| Formula | Functional | Remark | Interfacial work of separation [J m⁻²] |
|---|---|---|---|
| hexagonal close-packed Os(101̄0) on top of cubic BaZrO₃(100) | r2SCAN+rVV10 | this method failed a lab check: work of separation | 2.01 |